Simulation summary

amorphous SiN:H network in which H makes up 20% of the atoms (Si44N62H26 cell), reaction Si-H + H2S → Si-SH + H2 of one molecule with one Si-H bond, at one 1.47 Å bond picked for a low transition state, with the attacked Si bonded to 1 H and 3 N, and the leaving H to 1 Si, in the product; r2SCAN+rVV10 (remark: the glass is a bond-switching model); Si–S_mol distance at the attacked Si: 2.13 angstrom
hydrogenated amorphous silicon carbonitride (SiCN:H) with 39% H (modelled as Si36N22C28H54), reaction Si-H + H2S → Si-SH + H2 of one molecule with one Si-H bond, at one 1.49 Å bond picked as typical, with the attacked Si bonded to H at 1.49, N at 1.74, N at 1.75 and C at 1.88 Å, and the leaving H to 1 Si, in the product; r2SCAN+rVV10 (remark: the glass is a bond-switching model); Si–S_mol distance at the attacked Si: 2.16 angstrom
organosilicate glass (SiCOH) with two methyl groups to three Si (modelled as Si27C18O45H54), reaction Si-CH3 + H2S → Si-SH + CH4 of one molecule with one Si-CH3 bond, at one 1.83 Å bond picked for a low transition state, with the attacked Si bonded to 3 O and 1 C, and the leaving C to 3 H and 1 Si at angles of 111°, 111° and 111° to the bond, in the product; r2SCAN+rVV10 (remark: the glass is a bond-switching model); Si–S_mol distance at the attacked Si: 2.11 angstrom